Computed values

Within BEEF-vdW, a Ti-for-Mn substitution (Ti_Mn) (site 1 of 2) in Mn3FeS6 [No. 148] (1 of 9 replaced) is found to have a DOS within ~0.4 eV of EF of 0.597 states/eV per atom, a spin polarization near EF of -22.63 %, a net μ_spin per cell of 20.73 Bohr magnetons and a maximum local spin moment of 2.567 Bohr magnetons.